## Ga3AuLa (I4mm)
r2SCAN results
minimum Au–Ga interatomic distance: 2.51 Å
minimum La–Ga interatomic distance: 3.26 Å

## InCu2Sc (P63/mmc)
r2SCAN results
enthalpy of formation: -0.33 eV per atom